Computed values

We ran r²SCAN+rVV10 on Gd-doped, O-deficient tetragonal ZrO2 (P42/nmc) with Gd on 12.5% of cation sites and compensating vacancies on 3.12% of O sites (epitaxial constraint: polar phase (001), biaxial strain +2%, orientation of lowest energy for this phase, 1 SQS, Zr28Gd4O62) (remark: the tetragonal cell is distorted, and is tetragonal only on average) and found that its mean Bader charge on Gd atoms is 2.22 e, its mean Bader charge on Zr atoms is 2.68 e and its mean Bader charge on O atoms is -1.35 e.